First-principles data

Calculations on the (110) face of tetragonal Al$_2$SbBi [I$\bar{4}$2d, #122] (thickness t = 4.4 Å) with DFT (r2SCAN) yield an IP of 5.10 eV.
As measured, ZnO (P63mc) has an ionisation energy of 7.4 eV. With r²SCAN+D3(BJ), we obtain for the (001) face of orthorhombic zinc(II) oxide [Pnma, #62] (thickness t = 7.8 Å) an IP of 5.43 eV.